DFT results

bare θ-TaN(0001), ending in Ta, O atom (bonded to 3 Ta of the surface) of reacted HCOOH (split into CH2O (on Ta) and O (on Ta)), coverage 1.12 per nm² / r2SCAN on r2SCAN+rVV10 geometries (remark: the surface is metastable, as it has a lower form; other products may be lower) / Bader atomic charge q(O) in the electronic ground state: -1.18 e / q_Bader(O) with the core hole (hole charge included): -0.77 e / adsorbate's uptake of Bader electrons in response to core ionisation (overstates the charge transfer): 0.61
α-cristobalite SiO2(101) with a single-silanol surface concentration of 4.9 × 10¹⁴ cm⁻², reaction O-SnI3* + H2O → O-SnI2(OH)* + HI (co-reactant's ligand exchange; following O-H* + SnI4 → O-SnI3* + HI; the grafted Sn is bonded to one O of the surface), cell area 1.63 nm² / r2SCAN+rVV10 / slab HOMO energy vs. vacuum before reaction: -7.17 eV / pre-reaction slab LUMO (vs. vacuum): -4.08 eV / top of the slab's occupied states referenced to vacuum after the step once any gaseous product has left: -7.42 eV / lowest unoccupied eigenvalue of the final-state slab (E_vac = 0, any gas-phase product removed): -3.82 eV